Calculated properties

B diffusion along the coincidence interface of Ru(0001) with Si-terminated 3C-SiC(111), 4:3 lattice match, 30° rotation, strains of 1.4% and 1.4% in SiC by RPBE (remark: the same calculation in r2SCAN missed its lab check; an idealized interface) → E(substitutional B) − E(most stable B state there) 1.44 eV, relative energy of interstitial B, referenced to the most stable B state there 0.00 eV
boron diffusion in bulk face-centered cubic copper by RPBE (remark: the same calculation in r2SCAN missed its lab check) → E(substitutional B) − E(most stable B state there) 0.42 eV, relative energy of interstitial B, referenced to the most stable B state there 0.00 eV
B transport along the coincidence interface of Mo(110) with TiN(111), Ti-terminated, 14:13 lattice match, 0.8° rotation, strains of 0.2% and -2.7% in TiN by DFT (PBEsol) (remark: the same calculation in r2SCAN missed its lab check; an idealized interface) → E(substitutional B) − E(most stable B state there) 1.36 eV, relative energy of interstitial B, referenced to the most stable B state there 0.00 eV
B diffusion along the Σ5 (310)[001] symmetric tilt grain boundary in fcc Rh by RPBE (remark: the same calculation in r2SCAN missed its lab check) → E(substitutional B) − E(most stable B state there) 1.30 eV, relative energy of interstitial B, referenced to the most stable B state there 0.00 eV